DFT results

Q: What does r2SCAN+rVV10 on rev-vdW-DF2 geometries give for an ordered monolayer of the carboxylic acid C11H5F17O2 (R-COOH → RCOO* + H*, R = 1H,1H,2H,2H-perfluorodecyl, H* on a surface anion) on bare m-WO<sub>3</sub>(001) surface (remark: this kind of calculation missed its lab check; at one density or more, protons moved, so the layer isn't quite the equation's product)?
A: The surface coverage giving the lowest energy per molecule, out of 1.84 and 3.69 is 3.69 molecules/nm².

Task: estimate the r2SCAN+rVV10 on rev-vdW-DF2 geometries result for an ordered monolayer of the phosphonic acid C10H6F17O3P (R-PO(OH)2 → RPO3* + H2, R = 1H,1H,2H,2H-perfluorodecyl) on clean Cu(100) (remark: this kind of calculation missed its lab check).
Answer: surface density that minimises the energy per adsorbed molecule (2.25, 2.63 and 3.16 compared) 3.16 molecules/nm²

Q: What does r2SCAN+rVV10 on rev-vdW-DF2 geometries give for an ordered monolayer of the phosphonic acid C2H7O3P (R-PO(OH)2 → RPO3H* + H*, R = ethyl, H* on a surface anion) on bare m-HfO<sub>2</sub>(001) surface (remark: this kind of calculation missed its lab check; at one density or more, protons moved, so the layer isn't quite the equation's product; at one density or more, includes a rearrangement of the surface)?
A: The surface coverage giving the lowest energy per molecule, out of 2.53 and 3.79 is 2.53 molecules/nm².

Q: What does BEEF-vdW on rev-vdW-DF2 geometries give for an ordered monolayer of the aminosilane C15H35NSi (O-H* + R-SiMe2(NMe2) → O-SiMe2R* + HNMe2, R = undecyl) on hydroxylated α-Al<sub>2</sub>O<sub>3</sub>(0001) (15.3 bridging OH/nm²) (remark: this kind of calculation missed its lab check)?
A: The surface density that minimises the energy per adsorbed molecule (2.04, 2.56 and 3.41 compared) is 2.56 molecules/nm².

Q: What does rev-vdW-DF2 give for an ordered monolayer of the sulfonic acid C6H6O3S (R-SO3H → RSO3* + H*, R = phenyl, H* on a surface anion) on pristine Cu<sub>2</sub>O(111) (remark: this kind of calculation missed its lab check; a non-stoichiometric surface may be more stable; at one density or more, not every molecule is bonded to the surface; at one density or more, protons moved, so the layer isn't quite the equation's product; at one density or more, includes a rearrangement of the surface)?
A: The surface coverage giving the lowest energy per molecule, out of 3.23 and 4.84 is 3.23 molecules/nm².

Task: estimate the rev-vdW-DF2 result for an ordered monolayer of the alcohol C12H26O (R-OH → RO* + ½ H2, R = dodecyl) on bare Mo(110) (remark: this kind of calculation missed its lab check).
Answer: surface density that minimises the energy per adsorbed molecule (3.58, 4.09 and 4.77 compared) 3.58 molecules/nm²

Task: estimate the optB88-vdW on rev-vdW-DF2 geometries result for an ordered monolayer of the thiol C7H8S (R-SH → RS* + ½ H2, R = benzyl) on clean W(110) (remark: this kind of calculation missed its lab check).
Answer: surface density that minimises the energy per adsorbed molecule (3.54, 4.04 and 4.72 compared) 3.54 molecules/nm²

Task: estimate the r2SCAN+rVV10 on rev-vdW-DF2 geometries result for an ordered monolayer of the thiol C8H18S (R-SH → RS* + H*, R = octyl, H* on a surface anion) on bare AlN(10-10) (remark: this kind of calculation missed its lab check).
Answer: surface density that minimises the energy per adsorbed molecule (2.59, 3.24 and 4.32 compared) 3.24 molecules/nm²

Task: estimate the r2SCAN+rVV10 on rev-vdW-DF2 geometries result for an ordered monolayer of the phosphonic acid C8H19O3P (R-PO(OH)2 → RPO3H* + H*, R = octyl, H* on a surface anion) on bare (101) surface of anatase TiO<sub>2</sub> (remark: this kind of calculation missed its lab check; at one density or more, protons moved, so the layer isn't quite the equation's product).
Answer: surface density that minimises the energy per adsorbed molecule (2.58, 3.45 and 5.17 compared) 2.58 molecules/nm²

Task: estimate the optB88-vdW on rev-vdW-DF2 geometries result for an ordered monolayer of the phosphonic acid C8H19O3P (R-PO(OH)2 → RPO3H* + ½ H2, R = octyl) on clean Ru(0001) (remark: this kind of calculation missed its lab check).
Answer: surface density that minimises the energy per adsorbed molecule (3.17, 3.97 and 4.54 compared) 4.54 molecules/nm²

Q: What does rev-vdW-DF2 give for an ordered monolayer of the alkene C20H40 (Si-H* + R-CH=CH2 → Si-CH2CH2R*, R = octadecyl) on H-passivated Si(111) surface with one H per top-layer Si (remark: this kind of calculation missed its lab check)?
A: The surface density that minimises the energy per adsorbed molecule (3.13, 3.91 and 5.21 compared) is 3.91 molecules/nm².

Q: What does BEEF-vdW on rev-vdW-DF2 geometries give for an ordered monolayer of the alkyne C10H18 (R-C≡CH → RCC* + ½ H2, R = octyl) on bare Au(111) (remark: this kind of calculation missed its lab check; without the herringbone reconstruction)?
A: The surface density that minimises the energy per adsorbed molecule (3.92, 4.58 and 5.49 compared) is 4.58 molecules/nm².